[r2SCAN+rVV10] Na/In co-substituted wurtzite ZnO with cation-site fractions of 25% Na and 25% In, zero pressure, one Zn₂₄Na₁₂In₁₂O₄₈ SQS, single-domain state (remark: this method missed its lab check; uncertain, as one strain is very soft): piezoelectric constant d31 = -53.6 pm/V, piezoelectric constant d15 = -15.5 pm/V
[PBEsol] polar orthorhombic (Pca21) Hf0.75Zr0.25O2 with Sc on 12.5% of the cation sites and compensating vacancies on 3.12% of the O sites, stress-free, one quasi-random Hf21Zr7Sc4O62 cell, single domain, axis 1 the long one and 3 along the polarization as counted from fluorite (remark: not checked against measurements): piezoelectric constant d31 = 2.9 pm/V, piezoelectric constant d32 = -4.1 pm/V, piezoelectric constant d15 = 1.4 pm/V, piezoelectric constant d24 = 11.9 pm/V